Computed values

compound, system, method, remark, ground-state IAO charge of Zr [e]
o-Hf0.5Zr0.5O2(100)/a-SiO2 heterostructure, Zr atom (bonded to 7 O at 2.10 to 2.35 Å; 3.8 Å from the defect's centre; 1.3 Å into the orthorhombic Hf0.5Zr0.5O2 from the interface) at an O vacancy with added N (charge +5; 1.4 Å into the amorphous SiO2 from the interface) in a stack, HSE06, one small model of the interface; the alloy is an ordered stand-in; includes a wider rearrangement of the stack; atoms move off their sites, 1.69